{"formula": "ThPt₂Si₂", "sg": "P4/nmm", "xc": "r²SCAN, from the Fermi surface", "mean plasma frequency [eV]": 4.06}
{"formula": "YPtSi", "sg": "Pnma", "xc": "r²SCAN, from the Fermi surface", "mean plasma frequency [eV]": 4.03}
{"formula": "Pt₂Si", "sg": "I4/mmm", "xc": "r²SCAN, from the Fermi surface", "mean plasma frequency [eV]": 7.36}
{"formula": "Ni3Sn-type La₃Al", "sg": "P6₃/mmc", "xc": "r²SCAN, from the Fermi surface", "mean plasma frequency [eV]": 3.53}
{"formula": "Nb₄NiSi", "sg": "P4/mcc", "xc": "r²SCAN, from the Fermi surface", "mean plasma frequency [eV]": 2.66}
{"formula": "LuPt₂Si", "sg": "Pnma", "xc": "r²SCAN, from the Fermi surface", "mean plasma frequency [eV]": 3.14}